Simulation summary

At the HSE06//r2SCAN+rVV10 level, the reaction H(surface) + 1/2 Br2(g) → Br(surface) + 1/2 H2(g) on H-capped 4H-SiC(000-1) with 12.2 H per nm² swapped for Br (one H on every top C before exchange) (0.98 nm² cell) (remark: r2SCAN+rVV10 missed its lab check on metals; a rebuilt layer, which a real surface needn't reach; on the hexagonally stacked one of this polytype's two terraces) shows a mean reaction energy (from zero up to this coverage) of 1.11 eV.

At the RPBE//r2SCAN+rVV10 level, the reaction 1/2 H2(g) → H(surface) on Ge(110), with one H on each top Ge atom, after adsorbing 1.5 H per nm² (1.36 nm² cell) (remark: r2SCAN+rVV10 missed its lab check on metals; a rebuilt layer, which a real surface needn't reach) shows a mean reaction energy (from zero up to this coverage) of 0.36 eV.